Computed values

[rev-vdW-DF2] surface reaction BF2_ads → BF_ads + F_ads on single-crystal Rh(100) (remark: this method missed its lab check): activation energy from the adsorbed reactant = 0.74 eV
[optB88-vdW//rev-vdW-DF2] reaction Ru(hfac)2(CO)2* → Ru(hfac)2(CO)* + CO* on Ru(0001) precovered with 13.2 Al per nm², 1.59 nm² cell, hfac: hexafluoroacetylacetonate (remark: the same calculation in rev-vdW-DF2 missed its lab check on clean surfaces' barriers; the surface itself rearranges; an adsorbed state may be short-lived; the search may have missed a lower arrangement of the layer): activation energy from the adsorbed reactant = 0.24 eV
[RPBE//rev-vdW-DF2] the reaction Ir(cod)(Cp)* → Ir(cod)* + (Cp)* on Ir(111) precovered with 5.6 CO per nm², 1.61 nm² cell, cod: 1,5-cyclooctadiene (remark: the path may rise further; only an estimate, as no saddle converged; the reactant is unbound in this method, so this means little): activation energy from the adsorbed reactant = 0.69 eV
[RPBE//rev-vdW-DF2] the reaction (CH3)3CNH2* → CH3C(CH2)(CH3)NH2* + H* on Mo(110) precovered with 2.3 (Cp) per nm², 1.75 nm² cell (remark: the reactant is unbound in this method, so this means little): activation energy from the adsorbed reactant = 1.03 eV
[optB88-vdW//rev-vdW-DF2] CH3CHNCH3(ads) → CH3CNCH3(ads) + H(ads) on Al-terminated NiAl(100) (remark: the same calculation in rev-vdW-DF2 missed its lab check): activation energy from the adsorbed reactant = 0.53 eV, energy of the activated complex relative to the reactant in the gas phase = -2.02 eV
[optB88-vdW//rev-vdW-DF2] *CH3NHCH2 → *CH3NHCH + *H on the Co/Si-terminated CoSi2(110) facet (remark: the same calculation in rev-vdW-DF2 missed its lab check; the barrier may be too low, as DFT didn't follow the whole path): activation energy from the adsorbed reactant = 1.27 eV